compound	case	theory	remark	area-normalised count of contacts from film scandium to electrode titanium [per nm²]	minimum Sc(film)–Ti(electrode) interatomic distance d_min [Å]	average length of interfacial contacts between Sc atoms of the film and Ti atoms of the electrode [Å]	area-normalised count of contacts from film aluminum to electrode titanium [per nm²]	minimum Al(film)–Ti(electrode) interatomic distance d_min [Å]	average length of interfacial contacts between Al atoms of the film and Ti atoms of the electrode [Å]
a shorted capacitor of wurtzite Al0.67Sc0.33N (0001) between Ti-ended TiN(111) electrodes	8 cation planes thick, ordered alloy with zigzag chains of the rarer cation, rock-salt TiN strained to fit the film, abrupt single-domain model, with Nb in place of the metal of the electrode's first plane at its top interface, polarized away from the top interface, at the interface that the polarization points toward	r²SCAN+rVV10	not checked against measurements; the electrode is strained by up to 5.6%	25.3	2.78	3.67	21.7	2.99	3.01